When In4CdAs4S(11-20) surface (R3m) (8.7 Å thick) is calculated with HSE06, the ionization potential (IP) is 5.44 eV.
We ran rev-vdW-DF2 on a 2D slab of HfSSe (C2/m) (1 layer thick) and found that its ionization potential (IP) is 6.09 eV.
We ran HSE06 on the (010) surface of brookite TiO2 (Pbca) (4.6 Å film) and found that its ionization potential (IP) is 9.19 eV. Experimentally, TiO2 (anatase, I41/amd) has an ionisation energy of 7.3 eV (valence band maximum relative to vacuum).
We ran HSE06@PBE on hexagonal GaN(10-10) surface (11.2 Å thick) and found that its ionization potential (IP) is 6.51 eV. Experiment gives GaN (P63mc) an ionisation energy of 7.5 eV (p-type; sum of electron affinity and band gap).
When K2NiF4-type CdRb2Cl4(100) surface (5.2 Å thick) is calculated with PBEsol, the ionization potential (IP) is 6.38 eV.
We ran PBE on ordered Sn0.5Ge0.5O2(100) surface (P-42_1m) (7.0 Å thick) and found that its ionization potential (IP) is 7.97 eV.
We ran HSE06 on ordered Hf0.25Zr0.75O2(001) surface (Immm) (10.4 Å thick) and found that its ionization potential (IP) is 7.97 eV.
When GeSi2(11-20) surface (P3m1) (film thickness: 5.8 Å, termination: H) is calculated with r2SCAN, the ionization potential (IP) is 4.89 eV.
When ordered InAs0.6Sb0.4(100) surface (Imm2) (6.8 Å thick) is calculated with PBE, the ionization potential (IP) is 4.78 eV.
When the (001) surface of rock-salt NaCl (Fm-3m) (11.2 Å film) is calculated with HSE06@PBE, the ionization potential (IP) is 7.73 eV. In the lab, NaCl (Fm-3m) shows an ionisation energy of 8.54 eV (photoelectric threshold).
We ran HSE06 on SnSi2Ge3(100) surface (I-4m2) (film thickness: 4.0 Å, termination: H) and found that its ionization potential (IP) is 5.09 eV.
When a 2D slab of ordered WS1.5Se0.5 (Pm) (1 layer thick) is calculated with rev-vdW-DF2, the ionization potential (IP) is 5.72 eV.